Computed values

## Au_5/GaAs(110) (clean surface), unreacted with the surface
rev-vdW-DF2 results
remark: the same calculation in r2SCAN+rVV10 missed its lab check; may include a change of the surface itself; a larger cell may hold a lower, longer shape; the flat form isn't level
energy of the heaped or upright form less the flat-lying form: 0.35 eV